{"formula": "α-cristobalite SiO2(101) with 4.9 single silanols per nm²", "case": "O atom (in C9H17HfN2O3; bonded to O and C; accepting an H bond from O) of the adsorbed product of the step O-Hf(C5H5)(NMe2)2* + O3 → O-Hf(NMe2)2(C5H5O3)* (earlier: HfCp(NMe2)3 binds at O-H and loses NMe2 as HNMe2), coverage 0.61 per nm²", "xc": "r²SCAN ΔSCF on r²SCAN+rVV10 geometries", "remark": "its lab check passed, but had no case like this; the product may have lower forms; less sure, as electrons probably drifted into a level that the hole pulls down", "O 1s core-electron binding energy (CEBE) from the adsorbate-free substrate's vacuum level on a scale anchored to one measured line [eV]": 539.15, "O 1s chemical shift referenced to the substrate's own O 1s line [eV]": 1.18, "ΔBE_final(O 1s) vs. substrate peak [eV]": -0.68}
{"formula": "hydroxyl-terminated α-Al2O3(0001) at a bridging OH coverage of 15.3 nm⁻²", "case": "surface O atom (bonded to H and 2 Al, and to Al of the adsorbate; level with the adsorbate-free surface's top heavy atom; one of 2 alike) beside the adsorbed product of the step O-H* + AlMe2Cl → O-AlMeCl* + CH4, coverage 0.73 per nm²", "xc": "r²SCAN ΔSCF on r²SCAN+rVV10 geometries", "remark": "its lab check passed, but had no case like this; the product may have lower forms", "O 1s core-electron binding energy (CEBE) from the adsorbate-free substrate's vacuum level on a scale anchored to one measured line [eV]": 536.47, "O 1s chemical shift referenced to the substrate's own O 1s line [eV]": 2.23, "initial-state term of ΔE_B(O 1s) relative to the substrate line [eV]": 1.55, "ΔBE_final(O 1s) vs. substrate peak [eV]": 0.68}
{"formula": "pristine (-111) facet of m-HfO2", "case": "surface O atom (bonded to H and 2 Hf; donating an H bond to O; 0.1 Å above the adsorbate-free surface's top heavy atom) beside reacted H2O (split into OH (on Hf) and H (on O)), coverage 0.76 per nm²", "xc": "PBEsol ΔSCF on r²SCAN+rVV10 geometries", "remark": "its lab check passed, but had no case like this; other products may be lower", "O 1s core-electron binding energy (CEBE) from the adsorbate-free substrate's vacuum level on a scale anchored to one measured line [eV]": 536.51, "O 1s chemical shift referenced to the substrate's own O 1s line [eV]": 0.86}